{"formula": "RuRh2Pt6", "sg": "C2/m", "xc": "PET-OMAD-S (machine-learned potential)", "E_f [eV atom⁻¹]": -0.01}
{"formula": "trigonal Hf6FeTe2", "sg": "#157", "case": "substitutional phosphorus impurity at the tellurium site, substituted fraction x = 1/6", "xc": "vdW-DF3-opt2", "remark": "doubtful: it includes the strain energy of another functional's geometry", "substitution energy E_sub [eV]": -1.39}
{"formula": "(11-20) rhombohedral ordered Ca2NBr0.5I0.5 surface", "sg": "#166", "case": "slab thickness = 9.3 Å", "xc": "rev-vdW-DF2", "ionization potential (IP) [eV]": 3.70}
{"formula": "(110) monoclinic Ta5Pt surface", "sg": "#12", "case": "slab thickness = 6.3 Å", "xc": "BEEF-vdW", "remark": "doubtful: it includes the strain energy of another functional's geometry", "surface energy σ [J m⁻²]": 2.81}